Calculated properties

[DFT (r2SCAN)] 9R-barium metasilicate: bulk modulus B = 149 GPa
[MS-B86bl] Sr2Ca2Ga3GeN4 in Pm, no. 6: N(E) within ~0.4 eV of E_F = 0.170 states/eV per atom
[r²SCAN+D3(BJ)] alpha-krypton(II) fluoride, at 1 GPa: calculated bandgap = 3.28 eV
[DFT (PBEsol)] Ag3CuSe2 (silver copper selenide) in R32, no. 155, -1.5% biaxial strain in the (11-20) plane: N(E) within ~0.2 eV of E_F = 0.053 states/eV per atom, strain energy = 2.871 meV/atom, average in-plane stress (σ_xx + σ_yy)/2 (tensile > 0) = -1.512 GPa
[rev-vdW-DF2] Ga3AsSeS2 in Cm: formation energy = -0.22 eV per atom
[hybrid DFT (HSE06)] InBPSb in P3m1, -2.4% uniaxial strain along [1-100]: calculated bandgap = 0.53 eV
[DFT (r2SCAN)] Cu2HgSnS4 in I-42m, at 2 GPa: V/N = 20.8 A^3/atom
[AM05] LiSc2BiO6 in R3, -1.5% biaxial strain in the (0001) plane (remark: doubtful): m_e* = 1.35 m_e